First-principles data

Compound; Case; Functional; Remark; Calculated bandgap (counting any defect levels) [eV]
wurtzite Zn0.67Mg0.33O:Ga with 12.5% cation-site substitution and 6.25% of cation sites vacant for charge compensation; zero pressure, one Zn23Mg16Ga6O48 SQS; DFT-HSE06; this method missed its lab check; 2.97